Simulation summary

When acetylacetone (enol) adsorbed on fluorinated hexagonal La2O3(0001), with 15.0 F per nm² (coverage 0.83 per nm², intact) is calculated with ωB97M-V//r²SCAN+rVV10 (remark: not checked against measurements; one of several forms of this termination; the surface is metastable, as it has a lower form), the E_ads (negative for stable adsorption) is -1.32 eV.
When an In atom (bonded to 5 O; 3.64 Å from the defect) at interstitial H (charge -1; as H on metal; nearest metals Ga at 1.7 Å, Ga at 1.9 Å, Ga at 2.8 Å, Ga at 2.9 Å and In at 3.3 Å) in a-InGaZnO (In:Ga:Zn = 3:2:1) is calculated with r2SCAN (remark: such values missed their lab check, which had only other elements; a learned potential made the glass; usually not the lowest form at this charge), the C_Q (e²qQ/h) of ¹¹⁵In is -345 MHz and the quadrupolar asymmetry parameter η_Q is 0.17.
When Br at the Cu(111)/β-Si₃N₄(0001) coincidence interface (one solute atom per 0.50 nm², matched at 9:1 surface cells, rotated by 0°, Si3N4 strained by -0.3% and -0.3%) is calculated with RPBE (remark: the same calculation in r2SCAN missed its lab check; an idealized interface, with no sites tried inside the Si3N4; the conductor would break within itself first; the fracture surfaces are metastable; includes a transfer of charge that parted faces wouldn't have), the solute-induced change in the work of separation per solute atom in the Rice-Wang model, solute on the Si₃N₄ side after fracture (negative = embrittling) is -1.95 eV.
When the reaction O-SbCl2* + Te(SiMe3)2 → O-SbCl(Te(SiMe3))* + SiMe3Cl (ligand swap with a co-reactant; following O-H* + SbCl3 → O-SbCl2* + HCl; the grafted Sb is bonded to one O of the surface) on silanol-terminated SiO₂(101) in the α-cristobalite structure, α_OH = 4.9 OH/nm² (single silanols only) (1.63 nm² cell) is calculated with r²SCAN+rVV10, the product-state bond length of the newly formed Sb–Te bond is 2.74 Å.
When NH₂O⁻-mediated scission of the Si–Sb bond in SiH₂(OH)–SbH₂ in water (Si:Sb cluster model) (3 further explicit waters, etchant at 1 mol/L, associative path) is calculated with LC-ωPBE-D3(BJ)/SMD//B3LYP-D4 (remark: this method missed its lab check), the overall free-energy barrier ΔG‡ (25 °C, largest climb from the reactants or any earlier minimum) is 37.4 kJ/mol and the log10 k (Eyring, per bond, k in s⁻¹, 25 °C, 1 M etchant) is 6.2.
We ran HSE06 on r²SCAN geometries on a Ga atom (bonded to 4 O and 1 H; to 5 O without the defect; 1.56 Å from the defect) at an O vacancy holding one H (charge -1; as H on metal; the missing O was bonded to 2 In and 1 Ga; nearest metals Ga at 1.6 Å, In at 1.6 Å, In at 2.8 Å, Ga at 3.2 Å and Zn at 3.5 Å) in a-InGaZnO (In:Ga:Zn = 2:1:2) (remark: such values missed their lab check; a learned potential made the glass; it may ionize in a larger cell; metals trap two of the electrons, and in HSE06 such forms are almost never as stable as charge +1) and found that its ⁷¹Ga quadrupolar coupling constant C_Q is 15.5 MHz.
We ran PBE0-D3(BJ)/SMD//B3LYP-D4 on the aqueous cleavage of the Si-Si bond of SiF3-Si(SiH3)(GeH3)2 (a cluster model of SiGe) by OH⁻ (3 further explicit waters, etchant at 1 mol/L, associative path) (remark: this method missed its lab check) and found that its relative Gibbs energy of intermediate 1 (adduct, 25 °C, separated reactants = 0) is -64.0 kJ/mol, its ΔG‡ of TS2 (Si–Si scission, 25 °C) measured from the separated reactants is -21.1 kJ/mol, its ΔG of the second intermediate vs. separated reactants (bond broken, new group bound to the center, 25 °C) is -34.8 kJ/mol, its free-energy change for forming the third intermediate (cleaved bond, new group at the reaction centre) from the separated reactants at 25 °C is -27.3 kJ/mol, its fourth transition-state free energy with respect to infinitely separated reactants (hydrogen transfer, 25 °C) is -24.9 kJ/mol and its free energy of the product complex with respect to the isolated reactants at 25 °C is -136.3 kJ/mol.
When IrF6 adsorbed on Si-terminated IrSi(011) (axes b < a < c) precovered with 7.6 CH3 per nm² (1.57 nm² cell) is calculated with RPBE//rev-vdW-DF2 (remark: the same calculation in rev-vdW-DF2 missed its lab check on clean surfaces; the layer rearranges into a higher form than its reference, and a lower one may exist), the adsorption energy (negative values indicate binding) is -0.87 eV.
We ran ωB97M-V//r²SCAN+rVV10 on a neutral Y atom on Al's site in clean AlN(10-10) (1.23 nm² cell) (remark: r2SCAN+rVV10 missed its lab check) and found that its E_seg(6→surface), negative = favourable is -2.36 eV, its 6th-to-2nd-layer segregation energy, negative when segregation is favoured is -0.38 eV and its ΔE(6→4), negative when favorable is -0.09 eV.
We ran ωB97M-V/SMD//B3LYP-D4 on the first intermediate in the aqueous cleavage of the Si-O bond of Si(OH)2F-OSiH3 (a cluster model of SiO2) by OH⁻ (6 further explicit waters, etchant at 1 mol/L, associative path; at this point: adduct) and found that its Wiberg bond index of the Si–O bond to the leaving group is 0.65, its q_IAO(central Si) is 1.87 e and its charge of the departing O atom in the intrinsic atomic orbital basis is -1.03 e.
We ran HSE06 on interstitial O near the interface of SiO2 on the polar faces of Al0.25Ga0.75N (0.3 Å into the amorphous SiO2 from interface 2, the N face, (000-1), of Al0.25Ga0.75N against SiO2, bonded to 1 Ga + 1 O + 1 Si at charge +2, bonded to 1 Ga + 1 Si at charge -2) (remark: one site in one model; a metastable level; not converged with the cell's size; an unsure charge correction; its depth differs with its charge; this method missed its lab check; includes rebonding) and found that its position of the vertical -1 → -2 level above the top of the valence band of Al₀.₂₅Ga₀.₇₅N is 3.83 eV, its relaxation energy after the vertical transition from charge -1 to -2 is 2.80 eV and its mass-weighted atomic displacement on charge capture or emission, ΔQ (-1/-2) is 14.6 amu^½ Å.
We ran RPBE on an adsorbed antimony cluster of 4 atoms on clean TaC(100) (unreacted with the surface) (remark: the same calculation in r2SCAN+rVV10 missed its lab check) and found that its energy of the heaped or upright form relative to the flat-lying form is 0.72 eV.
When Br migration by the interstitial mechanism in TiSi (space group Pnma) (at rest Br takes a site of Si and pushes that atom out, in the fastest direction, along [010], under 1 bar of Br2, as if the solution stayed dilute and no compound formed) is calculated with r²SCAN+rVV10 + harmonic transition-state theory on rescaled r²SCAN geometries and vibrations (remark: not checked against measurements; the lowest interstitial has a host atom off its site, which may take a high barrier to reach; in the undisturbed crystal it would dissolve less, bind to vacancies more strongly and perhaps move faster; the small cell strains the interstitial, raising its energy; the small cell strains the saddle, raising its energy; one saddle of the network is mostly a move of host atoms, with an assumed prefactor; reaching this path from the most stable site may cost more), the log10 permeability in atoms/(m·s) at 100 °C is -90.1, the log10 permeability in atoms/(m·s) at 400 °C is -42.4 and the log10 permeability in atoms/(m·s) at 800 °C is -20.2.
We ran PBEsol (partly with r²SCAN force constants) + T-matrix and Boltzmann transport on Br on O's site in ZnInGaO4 (space group R3m) (ordered model, (1 Ga + 3 Zn)-coordinated O site, charge +1, no free-carrier scattering, 1e20 defects/cm³) (remark: the same calculation in r2SCAN missed its lab check on dopants that give free carriers; the defect's scattering is probably a little low; the real, disordered material conducts heat much less well) and found that its average inverse relaxation time for phonon-defect scattering at 0.5 THz (force-constant change ΔK only) is 0.0072 ns⁻¹, its average inverse relaxation time for phonon-defect scattering at 1 THz (force-constant change ΔK only) is 0.17 ns⁻¹, its average inverse relaxation time for phonon-defect scattering at 1.5 THz (force-constant change ΔK only) is 1.8 ns⁻¹, its average inverse relaxation time for phonon-defect scattering at 2 THz (force-constant change ΔK only) is 36 ns⁻¹, its average inverse relaxation time for phonon-defect scattering at 3 THz (force-constant change ΔK only) is 64 ns⁻¹ and its average inverse relaxation time for phonon-defect scattering at 4 THz (force-constant change ΔK only) is 58 ns⁻¹.
When a Zn atom (bonded to 4 O; to 5 O without the defect; 2.40 Å from the defect) at an O vacancy holding one H (charge -1; as H on metal; the missing O was bonded to 1 In, 1 Ga and 1 Zn; nearest metals Ga at 1.7 Å, In at 2.2 Å, Zn at 2.4 Å, Zn at 3.1 Å and Zn at 3.2 Å) in a-InGaZnO (In:Ga:Zn = 1:1:2) is calculated with r2SCAN (remark: not checked against measurements; a learned potential made the glass; it may ionize in a larger cell; metals trap two of the electrons, and in HSE06 such forms are almost never as stable as charge +1; without the cell's charged background, about 0.2 eV higher per unit of positive charge; with the core hole its sign may differ), the initial-state chemical shift of the Zn 1s binding energy from its mean in the defect-free film is 0.27 eV and the Zn 1s binding energy shift in the initial-state approximation, relative to the same atom without the defect is 0.40 eV.
We ran HSE06 on r²SCAN+rVV10 geometries on hexagonal WSe₂ (2H, P63/mmc) with 6.25% Sb occupancy of the Se site (2.0×10²¹ Sb atoms/cm³) (bulk layered crystal, periodic array of neutral dopants, at the undoped r2SCAN+rVV10 lattice, no spin-orbit coupling) (remark: not checked against measurements) and found that its shift due to doping of the lowest-lying minority-spin state of the split conduction band minimum (CBM) is 0.018 eV, its spectral weight of the lowest component of the split conduction band minimum in the minority-spin channel is 82 %, its shift of the second-lowest minority-spin CBM-derived level upon doping is 0.162 eV and its CBM spectral weight in the second lowest of its split levels (minority spin) is 8 %.
We ran r2SCAN on an O atom (bonded to 3 Ga; 3.78 Å from the defect) at an O vacancy (charge +2; the missing O was bonded to 1 In and 2 Ga; nearest metals Ga at 2.4 Å, In at 2.5 Å, Ga at 2.5 Å, In at 3.1 Å and Ga at 3.6 Å) in a-InGaO (In:Ga = 1:2) (remark: not checked against measurements; a learned potential made the glass; includes a lasting rearrangement of the glass; without the cell's charged background, about 0.2 eV higher per unit of positive charge; with the core hole its sign may differ) and found that its initial-state chemical shift of the O 1s binding energy from its mean in the defect-free film is -0.10 eV and its O 1s binding energy shift in the initial-state approximation, relative to the same atom without the defect is -0.65 eV.
We ran HSE06 ΔSCF on an O atom (bonded to 2 Si at 1.61 to 1.67 Å with an angle of 135°; 3.3 Å from the defect's centre; 0.8 Å into the amorphous SiO2 from the interface) at a Si dangling bond (backed by three Si) (charge -1; 0.5 Å into the Si from the interface) in a stack of (001)Si/SiO₂ structure at 1.5% equibiaxial compressive strain (remark: atoms' shifts narrowly missed their lab check; one small model of the interface) and found that its O 1s CLS vs. the same atom with the defect absent is -0.58 eV.
When the band of the bend of CH bonded to two C and Ru (mixed with the C-C stretch of CH2 bonded to two C; the 7th highest in wavenumber of 7 such; 3 modes per cell) at the reacting site after the step Ru(chd)(CO)3 → Ru(chd)(CO)2* + CO (chd = 1,3-cyclohexadiene) on hydroxyl-covered (0001) face of alpha-Al₂O₃ with 15.3 bridged OH groups/nm² (1.4 nm² cell) is calculated with r²SCAN+rVV10 (remark: such values missed their lab check in r2SCAN+rVV10; the product may have lower forms), the lowest harmonic frequency in the band is 848 cm-1 and the ν̃_harm of the band's highest-wavenumber component is 864 cm-1.
When Si₂Cl₆* → SiCl₂SiCl₃* + Cl* on Co-precovered Co/Si-terminated CoSi(100) (20.5 Co/nm²) (1.17 nm² cell) is calculated with harmonic transition-state theory on rev-vdW-DF2 (remark: this method missed its lab check on clean surfaces' barriers; may be too fast, as any rise to the separated fragments isn't counted; further bonds break past the saddle), the log10 of the reaction probability per gas-surface collision at 300 °C is 0.0.
When diffusion of interstitial carbon in Ti₅Si₃ (space group P6₃/mcm) (in the fastest direction, along [001]) is calculated with RPBE + harmonic transition-state theory on rescaled r²SCAN geometries and vibrations (remark: not checked against measurements; a lower path may have been missed), the log10 of the diffusion coefficient in m²/s at 100 °C is -50.2, the log10 of the diffusion coefficient in m²/s at 400 °C is -30.6, the log10 of the diffusion coefficient in m²/s at 800 °C is -21.5, the apparent activation energy of the diffusion coefficient at 400 °C is 3.27 eV and the base-10 logarithm of the Arrhenius prefactor for diffusion in m²/s at 400 °C is -6.1.
We ran rev-vdW-DF2 on the reaction AlH3(N(CH3)3)* → AlH2(N(CH3)3)* + H* on Al-terminated γ-TiAl(110) precovered with 7.3 Br per nm² (1.37 nm² cell) (remark: this method missed its lab check on clean surfaces' barriers; the layer has a lower arrangement that the search missed; the surface itself rearranges; counts from the reactant's rearranged layer; the top may be too high, as its layer is in a higher form than the reactant's; may include a further rebuilding of the surface; any barrier to entering the layer is left out) and found that its TS energy vs. gas-phase reactant is -1.76 eV.
When the reaction 1/2 ZrSi2(s) + SiH2Cl2(g) → 2 Si(s) + 1/2 ZrCl4(g) + H2(g) is calculated with optB88-vdW//rev-vdW-DF2 (remark: this method missed its lab check, putting depositions too far uphill), the ZPE-uncorrected reaction energy (electronic energies only) is -0.57 eV, the reaction Gibbs energy at 200 °C with all gaseous species at partial pressures of 1 bar is -0.82 eV, the reaction Gibbs energy at 300 °C with all gaseous species at partial pressures of 1 bar is -0.86 eV and the reaction Gibbs energy at 400 °C with all gaseous species at partial pressures of 1 bar is -0.91 eV.
We ran r2SCAN on diffusion of the pair of substitutional B and a vacancy on Si sites along the (211) twin boundary in C11b WSi2 (remark: not checked against measurements) and found that its segregation energy relative to the same defect in bulk WSi₂ (negative = favourable) is -1.76 eV.
We ran ωB97X-D3(BJ) on the product complex of the gas-phase silylation Ga(CH3)3 + Si2Cl6 → Ga(SiCl3)(CH3)2 + SiCl3CH3 (singlet) and found that its Ga-C internuclear distance for the bond broken in going from reactants to products is 3.91 Å, its Mayer bond order (MBO) of the Ga–C bond cleaved during the reaction is 0.00, its length of the Si-Si bond cleaved in the reaction is 4.56 Å, its Mayer bond order of the Si-Si bond cleaved in the reaction is 0.00, its Ga–Si separation for the bond created by the reaction is 2.41 Å and its MBO of the Ga–Si bond that forms in the reaction is 0.84.
When an extra La atom in hydrogenated amorphous silicon carbonitride (SiCN:H) with 21% H (charge +1, mean over cells) is calculated with PBEsol on r²SCAN geometries (remark: not checked against measurements; the glass is a bond-switching model; the guest binds to a flaw of the glass in some cells; a lower path may be missing; the glass settles at the lowest site, which raises the barrier), the E_m for migration 10 Å away from the lowest-energy site is 3.94 eV.
When an ordered monolayer of the phosphonic acid C10H6F17O3P (R-PO(OH)2 → RPO3H* + ½ H2, R = 1H,1H,2H,2H-perfluorodecyl) on clean Ti(0001) (2.25 molecules per nm², 1 per cell) is calculated with BEEF-vdW on rev-vdW-DF2 geometries (remark: this kind of calculation missed its lab check; r2SCAN+rVV10's magnetism here may be an artefact; such changes were mostly too negative; without spin, though the layer may be magnetic), the change in work function after coating (Δφ) is -0.73 eV.
When a nitrogen-for-oxygen substitution next to a vacant oxygen site in rutile GeO₂ (charge +1, nearly C2v symmetry) is calculated with PBEsol at r²SCAN's lattice, the average N–Ge bond length over 2 bonds to the defect N is 1.790 Å.
We ran PBEsol ΔSCF on r²SCAN+rVV10 geometries on an Al atom (in C2H6Al; bonded to 2 C, and to 2 O of the surface) of the adsorbed product of the step O-H* + AlMe3 → O-AlMe2* + CH4 on hydroxylated monoclinic HfO2(-111), with 2.3 terminal OH, 2.3 bridging OH and 2.3 H2O per nm² (coverage 0.76 per nm²) (remark: its lab check passed, but had no case like this; its calibration, in a metal, may not carry over; the product may have lower forms) and found that its Al 2p3/2 core-level binding energy (CLBE, from the surface's pre-adsorption vacuum level, aligned to one measured peak) is 77.71 eV.
When the gas-phase protolysis Pt(MeCp)(CH3)Cl2 + HCl → Pt(MeCp)Cl3 + CH4 is calculated with PW6B95-D3(BJ)//ωB97X-D3(BJ) (remark: the same calculation in ωB97M-V missed its lab check on activation energies), the enthalpy of the singlet transition state for step 1 of 2 relative to the separated reactants at 298 K is 154.0 kJ/mol.
When a beryllium-for-gallium substitution next to a scandium-for-gallium substitution in wurtzite GaN (net spin 1 μB at charge 0 and 0 μB at charge -1) is calculated with r2SCAN (remark: one charge would lose its carrier to a band; such values missed their lab check), the effective phonon energy at charge 0, 0/-1 configuration coordinate is 29 meV, the E(q = -1, R_eq of q = 0) − E(q = -1, R_eq of q = -1) is 0.95 eV, the Huang-Rhys parameter for charge state -1, from the relaxed geometry of charge state 0 is 19, the effective phonon energy at charge -1, 0/-1 configuration coordinate is 46 meV and the PL FWHM (0 K, electron capture, initial charge 0) is 0.43 eV.
We ran RPBE on r²SCAN geometries on the F recoil in AlF₃ (α-AlF3 structure, bonded to 2 Al, 176-atom cell at 0 K, kicked about 3° off [10-10], 49° from pointing at a bonded neighbour, on a line that passes 0.3 Å from the F atom 5.0 Å ahead, one trajectory after a recoil of 29.7 eV) (remark: not checked against measurements) and found that its total formation energy of the relaxed residual defects is 5.51 eV.